DFT results

a-InGaZnO4, O atom (bonded to 1 In and 2 Ga; 2.75 Å from the defect) at an O vacancy holding one H (charge -1; as H on metal; the missing O was bonded to 1 In, 1 Ga and 1 Zn; nearest metals In at 1.6 Å, Ga at 1.7 Å, Zn at 2.5 Å, Zn at 2.7 Å and Ga at 3.7 Å) by DFT-r2SCAN (remark: such values missed their lab check; a learned potential made the glass; metals trap two of the electrons, and in HSE06 such forms are almost never as stable as charge +1) → ¹⁷O NMR quadrupolar coupling parameter C_Q 4.87 MHz, η (EFG) 0.56